r2SCAN + Landauer transport run on Σ5 (110)/(7-10)[001] asymmetric tilt grain boundary in bcc Nb (remark: this method missed its lab check; may depend on the cell's size) finished: specific resistance = 0.637 fΩ m², mean electron reflectance with the (110) grain as the incident side = 54.1 %, mean electron reflectance with the (7-10) grain as the incident side = 55.4 %, ballistic Landauer conductance per unit area = 0.8603 ×10¹⁵ S/m²